DFT results

crystal & space group & case & theory & remark & result \\
\hline
Ti2Si3 & Fmmm & titanium-site vanadium (11-fold site), 1 in 12 & r2SCAN & - & density of states within about 0.4 eV of the Fermi level 0.377 states/eV per atom \\
barium metal & - & film with its surfaces parallel to the (0001) planes, about 14 Å thick, with Eu for the outermost Ba & HSE12 & - & magnetic moment 3.86 μB/atom \\
vanadium(III) fluoride & Pnma & - & PBEsol & - & magnetic moment 0.50 μB/atom \\
YInV2O8 & I-4m2 & - & PET-MAD-S 1.6 (machine-learned potential) & doubtful: the cell is unstable against strain in DFT & shear modulus (Hill average) 34.13 GPa; Young's modulus (Hill average) 95.03 GPa; elastic constant C11 253.8 GPa; elastic constant C12 71.29 GPa; elastic constant C13 97.87 GPa; elastic constant C33 285.9 GPa \\
Ti4Co3IrAs4 & P-43m & - & HSE06 & - & shear modulus (Hill average) 94.52 GPa; Young's modulus (Hill average) 243.2 GPa; energy of mixing from TiIrAs and TiCoAs in the F-43m structure 25.09 meV/atom; Poisson's ratio (Hill average) 0.287; longitudinal speed of sound in a polycrystal 6.273 km/s; transverse speed of sound in a polycrystal 3.431 km/s \\
La2NiAg & P21/m & neutral Ag-on-La antisite (next to 3 Ag and 4 Ni), 32-atom cell & SG4 & - & density of states within about 0.4 eV of the Fermi level 0.872 states/eV per atom \\
(100)-oriented Pt2Cu5Ge surface & Pbam & 5.2 Å film & HSE06 & doubtful & density of states within about 0.2 eV of the Fermi level 0.268 states/eV per atom \\
Sn6Ge5Si & P3m1 & point defect Al(Ge) (site 2 of 5), 1 in 15 & PBEsol & - & substitution energy -0.25 eV \\